amorphous mixed oxide of indium, gallium and zinc in the atomic proportions 4:1:1, O atom (bonded to 3 In; 3.11 Å from the defect) at an O vacancy (charge 0; the missing O was bonded to 3 In and 1 Zn; nearest metals Zn at 1.9 Å, In at 2.0 Å, In at 2.1 Å, In at 2.3 Å and In at 3.7 Å); HSE06 on r2SCAN geometries (remark: such values missed their lab check; a learned potential made the glass; it may ionize in a larger cell); nuclear quadrupole coupling constant C_Q of ¹⁷O: 5.13 MHz
EtCp* → cyclo[C(CHCH3)CHCHCHCH]* + H* on Rh(111); rev-vdW-DF2 (remark: not checked against measurements); reaction energy with each species adsorbed separately: -0.46 eV
HCOOH* → CHOH* + O* on Mo(110) precovered with 10.7 O/nm², slab area 1.12 × 10⁻¹⁴ cm² per cell; harmonic transition-state theory on r2SCAN+rVV10//rev-vdW-DF2 (remark: the same calculation in rev-vdW-DF2 missed its lab check on clean surfaces' barriers; the layer has a lower arrangement that the search missed; the barrier may be far too high, as the path may not begin at the reactant's lowest pose; counts from the reactant's rearranged layer; the top may be too high, as its layer is in a higher form than the reactant's); log₁₀(k_−1/s⁻¹), reverse step, per site with θ = 1 for each reacting adsorbate, T = 300 °C: -8.2
Σ27 (552)[1-10] symmetric tilt grain boundary in CsCl-type IrAl; r2SCAN + Landauer transport (remark: this method missed its lab check on pure metals' clean boundaries; a lower structure may exist; may not be converged); specific resistance (resistance × area): 13.2 fΩ m²; mean electron reflection probability: 80.3 %; specific Landauer conductance (per unit area): 0.06080 ×10¹⁵ S/m²
reaction IrO4(g) + e⁻ → IrO3⁺(g) + O⁻(g) + e⁻; ωB97M-V//ωB97X-D3(BJ) (remark: not checked against measurements); thermodynamic threshold energy at 0 K: 11.17 eV
amorphous-phase ZrO2, one Ne atom, one amorphous cell, at the diffusion path's bottleneck, nearest atom 1.49 Å from its center in the gas-free matrix, minimum penetrant–matrix distance Ne–O 2.19 Å; rev-vdW-DF2 on r2SCAN+rVV10 geometries (remark: not checked against measurements; a learned potential made the glass; bonds of the glass change); activation energy for permeation, from the gas phase to the top of the easiest path through the glass: 3.30 eV; diffusion barrier (highest point on the lowest-barrier path through the glass, relative to the lowest-energy site): 2.90 eV
pristine (0001) facet of β-phase Si3N4, surface Si atom (bonded to 3 N, and to Cl of the adsorbate; 0.3 Å below the adsorbate-free surface's top heavy atom) beside reacted SiCl4 (split into Cl3Si (on N and Si) and Cl (on Si)), θ = 0.67 nm⁻²; r2SCAN on r2SCAN+rVV10 geometries (remark: the surface is metastable, as it has a lower form; other products may be lower); ground-state QTAIM charge of Si: 2.97 e; Bader charge on core-ionised Si, counting the hole's positive charge: 2.75 e
Bi atom dissolved interstitially in amorphous Al2O3, for q = +2, averaged over cells with only the lowest-energy site of each counted; DFT (r2SCAN) (remark: a learned potential made the glass); electrons lost by Bi according to Bader charge analysis: 1.36 e; spin moment of the whole cell (N↑ − N↓): 1 μ_B